| compound | system | functional | remark | result |
|---|---|---|---|---|
| SiO2 on Si(001) (model 2) | Si dangling bond (backed by three Si, a centre of the Pb family) near the interface, 1.2 Å into the Si from interface 2, total charge 0, reaction: Si-H + H2O → Si-OH + H2 | r²SCAN+rVV10 | one path at one site in one model; a route with other bond changes is lower; not checked against measurements | transition-state energy ETS referenced to the isolated neutral passivated dangling bond and H₂O(g) 1.93 eV |
| SiO₂ on biaxially strained Si₀.₇₅Ge₀.₂₅(001) (in-plane lattice constant of Si) | Si dangling bond (backed by two Si and one Ge, a centre of the Pb family) near the interface, 0.9 Å into the Si0.75Ge0.25 from interface 1, total charge 0, reaction: Si-H + H2O → Si-OH + H2 | HSE06 hybrid DFT | one path at one site in one model; an end point may not be fully relaxed; not checked against measurements | transition-state energy ETS referenced to the isolated neutral passivated dangling bond and H₂O(g) 1.65 eV; EFS relative to isolated neutral passivated site + H₂O(g) -0.14 eV |
| Si dangling bond with two N and one O back bonds near the Si(001)/Si₄O₅N₂ interface | 4.1 Å into the amorphous Si4O5N2 from interface 1, total charge 0, reaction: Si-H + H2O → Si-OH + H2 | RPBE | one path at one site in one model; an end point may not be fully relaxed; more than one step, with one saddle converged; no saddle lies above both ends; not checked against measurements | transition-state energy ETS referenced to the isolated neutral passivated dangling bond and H₂O(g) 0.42 eV |
| •Si≡(Ge,O,Si) dangling bond near the interface of the HfO₂/SiO₂/Si₀.₇₅Ge₀.₂₅(001) stack with the Si₀.₇₅Ge₀.₂₅ strained to Si | 0.6 Å into the Si0.75Ge0.25 from interface 1, the upper (001) face of Si0.75Ge0.25 against SiO2, total charge 0, reaction: among the atoms of Si-Cl + H2O, a step that breaks Si-Cl and O-H and forms Si-O, Hf-Cl and O-H | HSE06 hybrid DFT | one path at one site in one model; a more direct path may be much lower; not checked against measurements | transition-state energy ETS referenced to the isolated neutral passivated dangling bond and H₂O(g) 2.26 eV |
| near-interface Si dangling bond with three Si neighbours in HfO₂/SiO₂/Si(001) | 0.6 Å into the Si from interface 4, the lower (001) face of Si against SiO2, total charge 0, reaction: Si-H + H2O → Si-OH + H2 | r2SCAN meta-GGA | one path at one site in one model; an end point may not be fully relaxed; not checked against measurements | transition-state energy ETS referenced to the isolated neutral passivated dangling bond and H₂O(g) 1.77 eV |
| As dangling-bond centre with one As, one Ga and one In neighbour near the interface of Al₂O₃ and As-terminated In₀.₅Ga₀.₅As(001) | 1.3 Å into the In0.5Ga0.5As from interface 1, the upper As-terminated (001) face of In0.5Ga0.5As against Al2O3, total charge 0, reaction: As-H + H2O → As-OH + H2 | r2SCAN meta-GGA | one path at one site in one model; an end point may not be fully relaxed; more than one step, with one saddle converged; not checked against measurements | transition-state energy ETS referenced to the isolated neutral passivated dangling bond and H₂O(g) 1.19 eV |
| near-interface C dangling bond with three Si neighbours in SiO₂ on the polar 4H-SiC surfaces | 0.8 Å into the 4H-SiC from interface 2, the C face, (000-1), of 4H-SiC against SiO2, total charge 0, reaction: C-H + H2O → C-OH + H2 | r2SCAN meta-GGA | one path at one site in one model; not checked against measurements | transition-state energy ETS referenced to the isolated neutral passivated dangling bond and H₂O(g) 5.95 eV; EFS relative to isolated neutral passivated site + H₂O(g) 2.28 eV |